First-principles data

| compound | system | method | remark | result |
|---|---|---|---|---|
| Si2H6 adsorbed on a bare Si0.5Ge0.5(100) slab, p(2×2), dimers buckled | adsorbed as the whole molecule, 0.82 per square nanometre | r2SCAN+rVV10 | this method missed its lab check; one random arrangement of the alloy; at best metastable, as a reacted form is lower in r2SCAN+rVV10 | adsorption energy (negative if bound) -0.63 eV |
| H2S adsorbed on bare Ti(0001) | coverage 0.84 per nm², intact | vdW-DF2 | the same calculation in r2SCAN+rVV10 missed its lab check; at best metastable, as a reacted form is lower in r2SCAN+rVV10 | adsorption energy (negative if bound) -0.70 eV |
| Si-terminated hexagonal MoSi2(10-11) with adsorbed SiCl3F | - | r2SCAN+rVV10//rev-vdW-DF2 | the same calculation in rev-vdW-DF2 missed its lab check | adsorption energy (negative if bound) -0.42 eV; formation energy (against HF(g), SiH4(g), HCl(g) and H2(g)) -4.28 eV |
| TiCl4 adsorbed on the clean Cu2O(111) surface | adsorbed as the whole molecule, 0.81 per square nanometre | r2SCAN+rVV10 | not checked against measurements; distant slab atoms move, so it may depend on the cell's size; the surface is metastable, as it has a lower form | adsorption energy (negative if bound) -3.08 eV |
| SiCl4* on the Ni-terminated δ-Ni2Si(100) surface (axes b < a < c) | - | r2SCAN+rVV10//rev-vdW-DF2 | the same calculation in rev-vdW-DF2 missed its lab check | adsorption energy (negative if bound) -1.14 eV; formation energy (against HCl(g), SiH4(g) and H2(g)) -4.47 eV |
| cyclo[CH(SiI3)CHCHCHCH] adsorbed on Si-terminated TiSi(210) (axes b < c < a) | - | rev-vdW-DF2 | this method missed its lab check | adsorption energy (negative if bound) -2.19 eV; formation energy (against HI(g), SiH4(g), CH4(g) and H2(g)) 1.62 eV |
| HNMe2 adsorbed on fluorinated rutile TiO2(110), with 5.2 terminal F and 5.2 bridging F per nm² | adsorbed as the whole molecule, 0.87 per square nanometre | r2SCAN+rVV10 | not checked against measurements; depends on the slab's thickness; the surface is metastable, as it has a lower form | adsorption energy (negative if bound) -0.90 eV |
| Zr(NMe2)4 adsorbed on hydroxylated bixbyite Y2O3(111), with 3.1 bridging OH per nm² | adsorbed as the whole molecule, 0.52 per square nanometre | rev-vdW-DF2//r2SCAN+rVV10 | not checked against measurements | adsorption energy (negative if bound) -1.96 eV |
| NH3 on F/H-terminated AlN(10-10) (one F atop every surface Al, one H atop every surface N) | adsorbed as the whole molecule, 1.08 per square nanometre | r2SCAN+rVV10 | not checked against measurements | adsorption energy (negative if bound) -0.67 eV |
| H2O on a Si(100)-(2×1) slab whose dimer atoms each carry one Cl | adsorbed as the whole molecule, 0.85 per square nanometre | RPA@PBEsol//r2SCAN+rVV10 | not checked against measurements | adsorption energy (negative if bound) -0.21 eV |
| Cu(111) with adsorbed Si(NCO)4 and no other surface species or termination layer | adsorbed as the whole molecule, 1.14 per square nanometre | r2SCAN+rVV10 in VASP | this method missed its lab check | adsorption energy (negative if bound) -0.82 eV |
| MoH2Cp2 adsorbed on Mo(111) | - | optB88-vdW//rev-vdW-DF2 | the same calculation in rev-vdW-DF2 missed its lab check; some starts fell apart, so it may be short-lived | adsorption energy (negative if bound) -3.55 eV; formation energy (against Mo(s), CH4(g) and H2(g)) 8.23 eV |
| atomic Cl adsorbed on diamond(100)-(2×1), with one H on each dimer atom | adsorbate loading of 0.99 per nm² | r2SCAN+rVV10 | not checked against measurements; the gap nearly closes, so it's sensitive to the cell and method | adsorption energy (negative if bound) -0.94 eV; adsorption energy (against half a free Cl2 molecule) 0.37 eV |
| SiMe4 adsorbed on bare Ru(0001) | adsorbed as the whole molecule, 0.99 per square nanometre | vdW-DF2 | the same calculation in r2SCAN+rVV10 missed its lab check | adsorption energy (negative if bound) -0.38 eV |
| O3 adsorbed on bare monoclinic HfO2(001) | coverage 0.95 per nm², intact | HSE06-D3//r2SCAN+rVV10 | the surface is metastable, as it has a lower form; at best metastable, as a reacted form is lower in r2SCAN+rVV10; a bond of the surface opens | adsorption energy (negative if bound) -1.80 eV |
| OsO4 on α-cristobalite SiO2(101) with 4.9 single silanols per nm² | adsorbed as the whole molecule, 0.61 per square nanometre | RPBE-D3//r2SCAN+rVV10 | the same calculation in r2SCAN+rVV10 missed its lab check | adsorption energy (negative if bound) -0.34 eV |
| AlF3 adsorbed on hydroxylated α-Al2O3(0001), with 15.3 bridging OH per nm² | coverage 0.73 per nm², intact | rev-vdW-DF2//r2SCAN+rVV10 | not checked against measurements; counts from the monomer, though the vapour can be largely dimers | adsorption energy (negative if bound) -2.57 eV |
| NH3 adsorbed on GaN(10-10), with one F on each top Ga and one H on each top N | coverage 1.01 per nm², intact | ωB97M-V//r2SCAN+rVV10 | not checked against measurements | adsorption energy (negative if bound) -0.67 eV |
| Me3SiCl/Ni(111) (clean surface) | adsorbed as the whole molecule, 1.20 per square nanometre | r2SCAN+rVV10 | this method missed its lab check | adsorption energy (negative if bound) -0.70 eV |
| H2 adsorbed on Rh(211) precovered with 2.2 (Cp) per nm² | 1.78 nm² cell | optB88-vdW//rev-vdW-DF2 | the same calculation in rev-vdW-DF2 missed its lab check on clean surfaces; the layer rearranges into a higher form than its reference, and a lower one may exist; it may split as it lands | adsorption energy (negative if bound) -0.16 eV |
| acetic acid adsorbed on Ge(100)-(2×1), with one Cl on each dimer atom | adsorbed as the whole molecule, 0.78 per square nanometre | r2SCAN+rVV10 | not checked against measurements | adsorption energy (negative if bound) -0.54 eV |
| HexSH adsorbed on bare Co(0001) | adsorbed as the whole molecule, 0.68 per square nanometre | rev-vdW-DF2 | the same calculation in r2SCAN+rVV10 missed its lab check; at best metastable, as a reacted form is lower in r2SCAN+rVV10 | adsorption energy (negative if bound) -1.60 eV |
| adsorbed N2H4 on Pt(111) | - | optB88-vdW//rev-vdW-DF2 | the same calculation in rev-vdW-DF2 missed its lab check | adsorption energy (negative if bound) -1.52 eV; formation energy (against NH3(g) and H2(g)) 0.37 eV |
| SiH2Cl2 on hydroxylated wurtzite ZnO(0001) (5.6 bridging OH/nm²) | adsorbed as the whole molecule, 0.92 per square nanometre | rev-vdW-DF2//r2SCAN+rVV10 | not checked against measurements; the slab has an unscreened polarization field; at best metastable, as a reacted form is lower in r2SCAN+rVV10; a bond of the surface opens | adsorption energy (negative if bound) -1.51 eV |